DFT results

Calculations on Cr4Ga (I4/m) with PBEsol yield an elastic constant C33 of 412.1 GPa, an elastic constant C44 of 135.2 GPa, a Poisson's ratio (Hill average) of 0.281, a longitudinal speed of sound in a polycrystal of 7.186 km/s, a transverse speed of sound in a polycrystal of 3.962 km/s and an elastic Debye temperature of 580.3 K.
Calculations on Ir8Si (I4/mmm, #139) (lattice fixed to that of Ni8Si) with PBEsol yield an elastic constant C33 of 1629 GPa, an elastic constant C44 of 606.5 GPa, a Poisson's ratio (Hill average) of 0.346, a longitudinal speed of sound in a polycrystal of 8.043 km/s, a transverse speed of sound in a polycrystal of 3.904 km/s and an elastic Debye temperature of 599.3 K.
With r²SCAN, we obtain for FeRh2Ga3 (P4/mmm, #123) an elastic constant C33 of 338.4 GPa, an elastic constant C44 of 103.5 GPa, a Poisson's ratio (Hill average) of 0.296, a longitudinal speed of sound in a polycrystal of 5.832 km/s, a transverse speed of sound in a polycrystal of 3.136 km/s and an elastic Debye temperature of 445.0 K.
With r²SCAN, we obtain for V3MoC4 (P4/mmm, #123) (lattice fixed to that of V3CrC4) an elastic constant C33 of 870.8 GPa, an elastic constant C44 of 207.7 GPa, a Poisson's ratio (Hill average) of 0.248, a longitudinal speed of sound in a polycrystal of 10.39 km/s, a transverse speed of sound in a polycrystal of 6.011 km/s and an elastic Debye temperature of 964.0 K.
Calculations on VCoGe2 (P4/nmm, #129) with r²SCAN yield an elastic constant C33 of 240.7 GPa, an elastic constant C44 of 97.65 GPa, a Poisson's ratio (Hill average) of 0.254, a longitudinal speed of sound in a polycrystal of 5.943 km/s, a transverse speed of sound in a polycrystal of 3.414 km/s and an elastic Debye temperature of 474.9 K.
Calculations on LaCdPS (R-3m) (on the lattice of LaZnPS) with r²SCAN yield an elastic constant C33 of 109.5 GPa, an elastic constant C44 of 37.74 GPa, a Poisson's ratio (Hill average) of 0.336, a longitudinal speed of sound in a polycrystal of 4.772 km/s, a transverse speed of sound in a polycrystal of 2.374 km/s and an elastic Debye temperature of 277.8 K.
Calculations on Ba2CoPtN (P4/mmm, #123) with PBEsol (remark: not the ground state; doubtful) yield an elastic constant C33 of 271.8 GPa, an elastic constant C44 of 15.40 GPa, a Poisson's ratio (Hill average) of 0.318, a longitudinal speed of sound in a polycrystal of 3.790 km/s, a transverse speed of sound in a polycrystal of 1.957 km/s and an elastic Debye temperature of 233.8 K.
Calculations on MgZrCuRh (P-42m, #111) with r²SCAN yield an elastic constant C33 of 166.7 GPa, an elastic constant C44 of 47.17 GPa, a Poisson's ratio (Hill average) of 0.344, a longitudinal speed of sound in a polycrystal of 4.986 km/s, a transverse speed of sound in a polycrystal of 2.432 km/s and an elastic Debye temperature of 320.3 K.